Simulation summary

compound	symmetry	theory	result
ScHfAu2Ga2	P-6m2	DFT-r2SCAN	mean atoms-in-molecules (AIM) charge on Sc 1.65 e; mean atoms-in-molecules (AIM) charge on Hf 1.59 e; mean atoms-in-molecules (AIM) charge on Au -1.45 e; mean atoms-in-molecules (AIM) charge on Ga -0.17 e
SrAgAl₂	Cmcm, #63	DFT-r2SCAN	mean atoms-in-molecules (AIM) charge on Sr 1.34 e; mean atoms-in-molecules (AIM) charge on Ag -2.24 e; mean atoms-in-molecules (AIM) charge on Al 0.45 e